## a-In-Ga-O (cation ratio In:Ga = 1:2), O atom (bonded to 2 In and 2 Ga; 3.49 Å from the defect) at interstitial H (charge +1; as a hydroxyl; nearest metals Ga at 2.6 Å, Ga at 2.6 Å, Ga at 2.7 Å, Ga at 3.1 Å and In at 3.3 Å)
LAK on r2SCAN geometries results
remark: such values missed their lab check; a learned potential made the glass; includes a lasting rearrangement of the glass
¹⁷O quadrupolar coupling constant C_Q: 3.22 MHz

## non-crystalline In–Ga–Zn oxide with [In]:[Ga]:[Zn] = 3:2:1, O atom (bonded to 1 In and 2 Ga; 3.25 Å from the defect) at an O vacancy (charge 0; the missing O was bonded to 3 In; nearest metals In at 1.7 Å, In at 2.0 Å, In at 2.3 Å, Ga at 3.0 Å and Ga at 3.5 Å)
r²SCAN results
remark: such values missed their lab check; a learned potential made the glass
¹⁷O quadrupolar coupling constant C_Q: 4.60 MHz
η (EFG): 0.52

## amorphous In-Ga-Zn oxide (In:Ga:Zn = 2:1:3), O atom (bonded to 2 In and 2 Zn; 3.30 Å from the defect) at interstitial H (charge +1; as a hydroxyl; nearest metals Ga at 2.5 Å, In at 2.5 Å, Ga at 2.8 Å, Zn at 2.9 Å and In at 2.9 Å)
LAK on r2SCAN geometries results
remark: such values missed their lab check; a learned potential made the glass
¹⁷O quadrupolar coupling constant C_Q: -2.46 MHz

## a-Ga-Zn-O (cation ratio Ga:Zn = 1:1), O atom (bonded to 1 Ga and 2 Zn at 1.84 to 1.96 Å) (the higher in coupling of 2 such), defect-free, quenched sample 5
r²SCAN results
remark: such values missed their lab check; a learned potential made the glass
¹⁷O quadrupolar coupling constant C_Q: 5.92 MHz
η (EFG): 0.27

## a-In-Zn-O (cation ratio In:Zn = 2:1), O atom (bonded to 2 In and 2 Zn; 3.74 Å from the defect) at interstitial H (charge -1; as a hydroxyl; nearest metals Zn at 2.3 Å, Zn at 2.4 Å, Zn at 2.7 Å, In at 2.7 Å and In at 3.0 Å)
r²SCAN results
remark: such values missed their lab check; a learned potential made the glass; it may ionize in a larger cell; metals trap two of the electrons, and in HSE06 such forms are almost never as stable as charge +1
¹⁷O quadrupolar coupling constant C_Q: -1.62 MHz
η (EFG): 0.89

## a-In-Zn-O (cation ratio In:Zn = 5:1), O atom (bonded to 4 In at 2.04 to 2.33 Å), defect-free, quenched sample 7
HSE06 on r2SCAN geometries results
remark: such values missed their lab check; a learned potential made the glass
¹⁷O quadrupolar coupling constant C_Q: 2.92 MHz

## a-In-Ga-O (cation ratio In:Ga = 1:5), O atom (bonded to 3 Ga; 2.35 Å from the defect) at an O vacancy holding one H (charge -1; as H on metal; the missing O was bonded to 1 In and 2 Ga; nearest metals Ga at 1.7 Å, In at 1.8 Å, Ga at 2.2 Å, Ga at 3.2 Å and Ga at 3.3 Å)
HSE06 on r2SCAN geometries results
remark: such values missed their lab check; a learned potential made the glass; metals trap two of the electrons, and in HSE06 such forms are almost never as stable as charge +1
¹⁷O quadrupolar coupling constant C_Q: 6.15 MHz

## a-Ga-Zn-O (cation ratio Ga:Zn = 5:1), O atom (bonded to 3 Ga; 3.43 Å from the defect) at an O vacancy (charge +2; the missing O was bonded to 3 Ga; nearest metals Ga at 2.3 Å, Ga at 2.3 Å, Ga at 2.9 Å, Ga at 3.0 Å and Zn at 3.3 Å)
HSE06 on r2SCAN geometries results
remark: such values missed their lab check; a learned potential made the glass; includes a lasting rearrangement of the glass
¹⁷O quadrupolar coupling constant C_Q: 6.83 MHz

## amorphous InGaZnO4 of low density (5.53 g/cm³), O atom (bonded to 1 In and 2 Ga; 3.47 Å from the defect) at two interstitial H from a split H2 (charge 0; as one H on metal and a hydroxyl; the metals nearest to either H are Zn at 1.7 Å, Zn at 1.7 Å, Zn at 2.3 Å, Ga at 2.4 Å and Ga at 2.6 Å)
HSE06 on r2SCAN geometries results
remark: such values missed their lab check; a learned potential made the glass
¹⁷O quadrupolar coupling constant C_Q: 5.43 MHz

## a-In-Zn-O (cation ratio In:Zn = 1:2), O atom (bonded to 3 In and 2 Zn at 2.11 to 2.32 Å), defect-free, quenched sample 5
HSE06 on r2SCAN geometries results
remark: such values missed their lab check; a learned potential made the glass
¹⁷O quadrupolar coupling constant C_Q: -2.35 MHz

## non-crystalline In–Ga–Zn oxide with [In]:[Ga]:[Zn] = 1:4:1, O atom (bonded to 1 In and 2 Ga; 3.93 Å from the defect) at interstitial H (charge -1; as a hydroxyl; nearest metals Ga at 2.5 Å, Ga at 2.6 Å, In at 2.8 Å, Ga at 2.8 Å and Ga at 3.6 Å)
r²SCAN results
remark: such values missed their lab check; a learned potential made the glass; metals trap two of the electrons, and in HSE06 such forms are almost never as stable as charge +1
¹⁷O quadrupolar coupling constant C_Q: 3.37 MHz
η (EFG): 0.70

## non-crystalline In–Ga–Zn oxide with [In]:[Ga]:[Zn] = 2:3:1, O atom (bonded to 1 Ga and 3 Zn at 1.89 to 2.11 Å), defect-free, quenched sample 6
HSE06 on r2SCAN geometries results
remark: such values missed their lab check; a learned potential made the glass
¹⁷O quadrupolar coupling constant C_Q: 2.77 MHz

## a-In-Ga-O (cation ratio In:Ga = 2:1), O atom (bonded to 3 In and 1 Ga; 3.00 Å from the defect) at an O vacancy (charge 0; the missing O was bonded to 1 In and 2 Ga; nearest metals Ga at 1.5 Å, In at 2.1 Å, Ga at 2.1 Å, In at 3.0 Å and In at 3.5 Å)
LAK on r2SCAN geometries results
remark: such values missed their lab check; a learned potential made the glass
¹⁷O quadrupolar coupling constant C_Q: -2.48 MHz

## a-Ga-Zn-O (cation ratio Ga:Zn = 2:1), O atom (bonded to 2 Ga and 1 Zn at 1.79 to 1.96 Å), defect-free, quenched sample 4
HSE06 on r2SCAN geometries results
remark: such values missed their lab check; a learned potential made the glass
¹⁷O quadrupolar coupling constant C_Q: 5.63 MHz

## non-crystalline In–Ga–Zn oxide with [In]:[Ga]:[Zn] = 5:1:3, O atom (bonded to 4 In; 3.51 Å from the defect) at an O vacancy holding one H (charge +1; as H on metal; the missing O was bonded to 4 In; nearest metals In at 2.0 Å, In at 2.0 Å, In at 2.3 Å, In at 3.6 Å and In at 3.6 Å)
LAK on r2SCAN geometries results
remark: such values missed their lab check; a learned potential made the glass
¹⁷O quadrupolar coupling constant C_Q: 3.83 MHz

## amorphous Ga2O3 (a-Ga2O3), O atom (bonded to 2 Ga at 1.79 to 1.82 Å), defect-free, quenched sample 6
HSE06 on r2SCAN geometries results
remark: such values missed their lab check; a learned potential made the glass; the sign means little, as η is near 1
¹⁷O quadrupolar coupling constant C_Q: -4.85 MHz

## non-crystalline In–Ga–Zn oxide with [In]:[Ga]:[Zn] = 2:1:2, O atom (bonded to 2 In and 2 Zn; 3.03 Å from the defect) at an O vacancy with one H 3.2 Å away (charge -1; as H on metal; the missing O was bonded to 1 In, 1 Ga and 2 Zn; the metals nearest to the vacant site are Ga at 1.5 Å, In at 1.9 Å, Zn at 2.2 Å, In at 3.0 Å and In at 3.6 Å)
HSE06 on r2SCAN geometries results
remark: such values missed their lab check; a learned potential made the glass; metals trap two of the electrons, and in HSE06 such forms are almost never as stable as charge +1
¹⁷O quadrupolar coupling constant C_Q: -2.60 MHz

## a-In-Zn-O (cation ratio In:Zn = 1:1), O atom (bonded to 4 Zn; 3.36 Å from the defect) at an O vacancy (charge +2; the missing O was bonded to 2 In and 2 Zn; nearest metals Zn at 2.4 Å, In at 2.5 Å, Zn at 2.7 Å, In at 2.8 Å and Zn at 2.9 Å)
LAK on r2SCAN geometries results
remark: such values missed their lab check; a learned potential made the glass
¹⁷O quadrupolar coupling constant C_Q: 2.64 MHz

## a-Ga-Zn-O (cation ratio Ga:Zn = 1:5), O atom (bonded to 4 Zn; 3.07 Å from the defect) (the lower in coupling of 2 such) at interstitial H (charge -1; as H on metal; nearest metals Zn at 1.6 Å, Zn at 1.7 Å, Zn at 2.8 Å, Zn at 3.1 Å and Zn at 3.2 Å)
HSE06 on r2SCAN geometries results
remark: such values missed their lab check; a learned potential made the glass; usually not the lowest form at this charge; includes a lasting rearrangement of the glass
¹⁷O quadrupolar coupling constant C_Q: -1.84 MHz

## a-Ga-Zn-O (cation ratio Ga:Zn = 1:2), O atom (bonded to 2 Ga and 1 Zn; 2.95 Å from the defect) at an O vacancy holding two H (charge +2; as one H on metal and a hydroxyl; the missing O was bonded to 1 Ga and 3 Zn; nearest metals Ga at 1.7 Å, Zn at 2.1 Å, Zn at 2.3 Å, Zn at 2.9 Å and Ga at 3.4 Å)
r²SCAN results
remark: such values missed their lab check; a learned potential made the glass
¹⁷O quadrupolar coupling constant C_Q: 4.27 MHz
η (EFG): 0.52

## amorphous In-Ga oxide (In:Ga = 3:1), O atom (bonded to 3 In and 1 Ga; 3.41 Å from the defect) at interstitial H (charge -1; as a hydroxyl; nearest metals In at 2.5 Å, In at 2.5 Å, In at 2.8 Å, In at 3.0 Å and In at 3.3 Å)
HSE06 on r2SCAN geometries results
remark: such values missed their lab check; a learned potential made the glass; it may ionize in a larger cell; metals trap two of the electrons, and in HSE06 such forms are almost never as stable as charge +1; includes a lasting rearrangement of the glass
¹⁷O quadrupolar coupling constant C_Q: 2.40 MHz

## amorphous In-Ga oxide (In:Ga = 1:1), O atom (bonded to 3 In and 1 Ga; 2.86 Å from the defect) at an O vacancy holding one H (charge -1; as H on metal; the missing O was bonded to 2 In and 2 Ga; nearest metals Ga at 1.9 Å, In at 2.1 Å, In at 2.2 Å, Ga at 2.3 Å and Ga at 3.6 Å)
LAK on r2SCAN geometries results
remark: such values missed their lab check; a learned potential made the glass; metals trap two of the electrons, and in HSE06 such forms are almost never as stable as charge +1; the sign means little, as η is near 1
¹⁷O quadrupolar coupling constant C_Q: 1.45 MHz

## amorphous In-Ga-Zn oxide (In:Ga:Zn = 1:1:4), O atom (of a hydroxyl; neighbours Zn at 2.03 Å (which has 4 O), Zn at 2.04 Å (4 O), Zn at 2.14 Å (4 O); H at 0.985 Å; 0.98 Å from the defect) at interstitial H (charge -1; as a hydroxyl; nearest metals Zn at 2.5 Å, Zn at 2.5 Å, Zn at 2.5 Å, Zn at 2.8 Å and Ga at 3.2 Å)
HSE06 on r2SCAN geometries results
remark: such values missed their lab check; a learned potential made the glass; it may ionize in a larger cell; metals trap two of the electrons, and in HSE06 such forms are almost never as stable as charge +1
¹⁷O quadrupolar coupling constant C_Q: -5.01 MHz
η (EFG): 0.25

## amorphous In-Ga-Zn oxide (In:Ga:Zn = 10:1:1), O atom (bonded to 4 In; 3.38 Å from the defect) at an O vacancy (charge 0; the missing O was bonded to 3 In and 1 Zn; nearest metals In at 2.1 Å, In at 2.1 Å, Zn at 2.6 Å, In at 2.9 Å and Zn at 3.7 Å)
LAK on r2SCAN geometries results
remark: such values missed their lab check; a learned potential made the glass; the sign means little, as η is near 1
¹⁷O quadrupolar coupling constant C_Q: -2.35 MHz